V6CuNi in Pm-3 by PET-OMat-S (machine-learned potential) -> bulk elastic modulus 173 GPa
Li<sub>2</sub>CdGeS<sub>2</sub>Te<sub>2</sub> in Fmm2, No. 42 by PET-MAD-S 1.6 (machine-learned potential) -> bulk elastic modulus 34 GPa
ScPt<sub>2</sub>Zn in I4/mmm, No. 139 by HISS -> bulk elastic modulus 176 GPa
TiNb<sub>5</sub>C<sub>3</sub> in R3, No. 146 by SevenNet-0 (machine-learned potential) (remark: doubtful: the cell is unstable against strain in DFT) -> bulk elastic modulus 198 GPa
Ba<sub>2</sub>AgCu in R3m, No. 160 by PBEsol -> bulk elastic modulus 18 GPa
Ti<sub>4</sub>Si<sub>3</sub>C in Pm-3m, No. 221 by PET-MAD-S 1.6 (machine-learned potential) -> bulk elastic modulus 146 GPa
Cs<sub>2</sub>TiCl<sub>4</sub>Br<sub>2</sub> in C2/m, No. 12 by vdW-DF2 -> bulk elastic modulus 17 GPa
ordered SnS<sub>0.5</sub>Se<sub>0.5</sub>Te in P3m1, No. 156 by rVV10 (remark: doubtful: it relaxed to a cell whose proportions differ from the given one's by over 8%) -> bulk elastic modulus 40 GPa
SrZrAs2O8 in C2/m by PBEsol -> bulk elastic modulus 53 GPa
Ti<sub>4</sub>WCu<sub>3</sub> in P4/mmm, No. 123 by MACE-MPA-0 (machine-learned potential) -> bulk elastic modulus 124 GPa
SrWF6 in P312 by PBEsol -> bulk elastic modulus 28 GPa
Ca<sub>2</sub>MgAl<sub>3</sub> in R-3m, No. 166 by PET-MAD-S 1.6 (machine-learned potential) -> bulk elastic modulus 45 GPa
Ti<sub>2</sub>CrMn<sub>2</sub>Fe in C2/m, No. 12 by PBEsol -> bulk elastic modulus 210 GPa
Ti<sub>6</sub>PtPd in Pm-3, No. 200 by PBEsol -> bulk elastic modulus 161 GPa
Ti<sub>3</sub>GaC in Pm-3m, No. 221 by PBEsol -> bulk elastic modulus 166 GPa
AlAsSiSe in P3m1 by rVV10 -> bulk elastic modulus 34 GPa
Zr6Al2P in P-62m by PET-MAD-S 1.6 (machine-learned potential) -> bulk elastic modulus 101 GPa
Ga<sub>2</sub>B<sub>2</sub>AsBi<sub>3</sub> in C2, No. 5 by PET-OMAD-S (machine-learned potential) -> bulk elastic modulus 61 GPa
La<sub>3</sub>CoAl<sub>3</sub>Si<sub>2</sub> in P-62m, No. 189 by PBEsol -> bulk elastic modulus 82 GPa
Cd<sub>6</sub>S<sub>3</sub>Se<sub>2</sub>Te in C2/m, No. 12 by PET-MAD-S 1.6 (machine-learned potential) -> bulk elastic modulus 67 GPa
Mg2AlB6 in R-3m by PBEsol -> bulk elastic modulus 168 GPa
Lu<sub>2</sub>OSeF<sub>2</sub> in R-3m, No. 166 by SevenNet-l3i5 (machine-learned potential) -> bulk elastic modulus 115 GPa
Ta2AlB in P63/mmc by PBEsol -> bulk elastic modulus 181 GPa
CrMn<sub>2</sub>Pt in P4/mmm, No. 123 by PBEsol (remark: doubtful) -> bulk elastic modulus 183 GPa